{"compound": "hafnium zirconium bismuth phosphide Hf3ZrBi2P2", "space_group": "P3m1, no. 156", "method": "PET-OMat-S (machine-learned potential)", "formation enthalpy [eV per atom]": -0.82}
{"compound": "Li2SiTe3", "space_group": "Imm2, no. 44", "method": "PBEsol", "formation enthalpy [eV per atom]": -0.48}
{"compound": "PbHg4SSe4", "space_group": "R3m", "method": "r2SCAN", "formation enthalpy [eV per atom]": -0.20}
{"compound": "IrCo3", "space_group": "P-6m2", "method": "PBEsol", "remark": "not the ground state", "formation enthalpy [eV per atom]": 0.08}
{"compound": "Cs2BeSi", "space_group": "Cmcm", "method": "HSE06", "remark": "doubtful: it includes the strain energy of another functional's geometry", "formation enthalpy [eV per atom]": 0.20}
{"compound": "Ag7Cu2 intermetallic", "space_group": "I4/mmm, no. 139", "method": "r2SCAN", "formation enthalpy [eV per atom]": 0.05}
{"compound": "strontium zinc titanium nitride SrZnTi2N4", "space_group": "P4mm, no. 99", "method": "WC", "remark": "doubtful: it includes the strain energy of another functional's geometry", "formation enthalpy [eV per atom]": -1.28}
{"compound": "MnRuNi2Al4", "space_group": "P4/mmm", "method": "PBEsol", "formation enthalpy [eV per atom]": -0.55}